According to PBEsol, tetragonal Pb2HfTiO6 in P4/mmm has an energy of formation of -2.52 eV per atom.
According to PBEsol, orthorhombic TiSi2O6 in C222 has an energy of formation of -2.83 eV per atom.
At the PBEsol level, hexagonal AuNiIn in P6_3/mmc shows an energy of formation of -0.11 eV per atom.
At the PBE+U level, Pb4CrBi3O13 in R3m shows an energy of formation of -1.54 eV per atom.
According to MACE-MPA-0 (machine-learned potential), monoclinic CoPt3Ge2Si2 in Pm has an energy of formation of -0.54 eV per atom.
At the PET-OMat-S (machine-learned potential) level, TaSnPt2S8 in P2/m (remark: doubtful: it includes the strain energy of another functional's geometry) shows an energy of formation of -0.46 eV per atom.
According to rSCAN, rhombohedral Au2Cl3 in R-3c (remark: doubtful: it includes the strain energy of another functional's geometry) has an energy of formation of -0.09 eV per atom.
At the MS2 level, tetragonal Pb2HfSnO6 in P4/mmm (remark: doubtful: it includes the strain energy of another functional's geometry) shows an energy of formation of -2.12 eV per atom.
According to PBE+D3(BJ), trigonal Sn3ReS6Se2 in P3m1 has an energy of formation of -0.22 eV per atom.
According to PBEsol, Pb7SSe3Te3 in Cm has an energy of formation of -0.45 eV per atom.
At the PET-OMat-S (machine-learned potential) level, trigonal WMoAl10 in P312 shows an energy of formation of -0.19 eV per atom.
At the PBEsol level, trigonal SnGe11 in P3m1 shows an energy of formation of 0.04 eV per atom.